DFT results

- GaMgSe$_{2}$Te$_{2}$Tl (C2, #5): HSE lowest ω$_{opt}$(Γ) (< 0 if imaginary) 52.65 1/cm